Crystal, Symmetry, System, Method, Remark, Result
In2Al2Se3S, Cm, -, HSE06, doubtful: it includes the strain energy of another functional's geometry, formation energy -0.79 eV atom⁻¹
Sr2NiH5, I4mm, "neutral Sr-site vacancy, 32-atom host supercell, chemical potentials taken from the elemental phases", PET-OMat-S (machine-learned potential), -, E_form 1.56 eV